Computed values

Formula, Space group, Case, Functional, Remark, Result
calcium platinum germanide CaPt4Ge2, P42/mnm, -, r2SCAN+SOC, -, D(E) averaged from about 0.4 eV below to about 0.4 eV above EF 0.396 states/eV per atom
Mg3TiZn8, P3m1, "In substituting for Mg (next to 4 Mg and 12 Zn), 1 in 9", DFT-HSE06, -, D(E) averaged from about 0.4 eV below to about 0.4 eV above EF 0.358 states/eV per atom
copper tin telluride Cu2SnTe3, Imm2, "lead substituting for copper, 1-in-10 replacement", DFT-PBEsol, doubtful: it relaxed to a cell whose proportions differ from the given one's by over 8%, D(E) averaged from about 0.4 eV below to about 0.4 eV above EF 0.322 states/eV per atom
MnAl2 intermetallic, Fddd, -, HISS, -, D(E) averaged from about 0.4 eV below to about 0.4 eV above EF 0.409 states/eV per atom; spin polarization ratio near the Fermi energy -30.17 %; largest single-site spin moment (m_max) 4.260 μB
Ag9Cu intermetallic, Pmmm, -, N12, -, D(E) averaged from about 0.4 eV below to about 0.4 eV above EF 0.260 states/eV per atom
Pt3NiAl5 intermetallic, P3m1, -, DFT-HSE06, -, D(E) averaged from about 0.4 eV below to about 0.4 eV above EF 0.387 states/eV per atom
Y3Ir2Pd intermetallic, Cmmm, -, PBEsol+SOC, -, D(E) averaged from about 0.4 eV below to about 0.4 eV above EF 0.458 states/eV per atom
SrMg2AuGa intermetallic, I4mm, "neutral vacant gallium site, 25-atom host supercell", DFT-HSE06, -, D(E) averaged from about 0.4 eV below to about 0.4 eV above EF 0.446 states/eV per atom
hafnium germanide Hf2Ge, I4/mcm, "antimony substituting for germanium, 1-in-8 replacement", rev-vdW-DF2, -, D(E) averaged from about 0.4 eV below to about 0.4 eV above EF 0.429 states/eV per atom
Ca2ScAg3, P4/mmm, "In substituting for Ag (14-fold site), 1 in 12", MS-PBEl, -, D(E) averaged from about 0.4 eV below to about 0.4 eV above EF 0.688 states/eV per atom
Nb13Rh3 intermetallic, Amm2, "silver substituting for rhodium (next to 12 Nb and 2 Rh), 1-in-6 replacement", DFT-HSE06, -, D(E) averaged from about 0.4 eV below to about 0.4 eV above EF 0.655 states/eV per atom
CsK3Ag4F12, P422, -, DFT-PBEsol, -, D(E) averaged from about 0.4 eV below to about 0.4 eV above EF 0.269 states/eV per atom; mixing enthalpy with respect to I4/mcm CsAgF3 and I4/mcm KAgF3 0.338 meV atom⁻¹
MoCr4Pt, F-43m, "neutral H interstitial, 24-atom cell", MS1, -, D(E) averaged from about 0.4 eV below to about 0.4 eV above EF 0.843 states/eV per atom
cobalt aluminum silicide Co2Al3Si, Fd-3m, "palladium substituting for cobalt, 1-in-8 replacement", DFT-PBEsol, -, D(E) averaged from about 0.4 eV below to about 0.4 eV above EF 0.381 states/eV per atom
ScFe2Pt9 intermetallic, P4/mmm, "cobalt substituting for platinum (site 4 of 4), 11.1% Co-doped", mBEEF, not the ground state, D(E) averaged from about 0.4 eV below to about 0.4 eV above EF 0.593 states/eV per atom; spin polarization ratio near the Fermi energy -9.10 %; net spin magnetization integrated over the cell 10.89 μB; largest single-site spin moment (m_max) 3.563 μB
Hf6Fe5Ni intermetallic, Immm, "neutral hafnium-on-iron antisite (site 2 of 3), 24-atom host supercell", DFT-r2SCAN, -, D(E) averaged from about 0.4 eV below to about 0.4 eV above EF 0.787 states/eV per atom
Ca2PtZn3Ga4, P-4m2, "Zr substituting for Ca, 1 in 8", DFT-HSE06, -, D(E) averaged from about 0.4 eV below to about 0.4 eV above EF 0.341 states/eV per atom
L12 scandium trialuminide, -, -, DFT-PBEsol, -, D(E) averaged from about 0.4 eV below to about 0.4 eV above EF 0.325 states/eV per atom
ZrRhZnIn intermetallic, F-43m, "tantalum substituting for zirconium, 1-in-8 replacement", DFT-HSE06, -, D(E) averaged from about 0.4 eV below to about 0.4 eV above EF 0.195 states/eV per atom
Ca2PtAu intermetallic, Amm2, "copper substituting for platinum, 1-in-6 replacement", DFT-HSE06, -, D(E) averaged from about 0.4 eV below to about 0.4 eV above EF 0.322 states/eV per atom
copper silicide Cu7Si, Immm, -, vdW-DF2, -, D(E) averaged from about 0.4 eV below to about 0.4 eV above EF 0.267 states/eV per atom
W3Si5C8, Cm, -, DFT-HSE06, -, D(E) averaged from about 0.4 eV below to about 0.4 eV above EF 0.146 states/eV per atom
D024 TiPt3, P63/mmc, -, optB88-vdW, -, D(E) averaged from about 0.4 eV below to about 0.4 eV above EF 0.566 states/eV per atom
Ba2AuGa3Al4 intermetallic, P-4m2, -, BEEF-vdW, -, D(E) averaged from about 0.4 eV below to about 0.4 eV above EF 0.371 states/eV per atom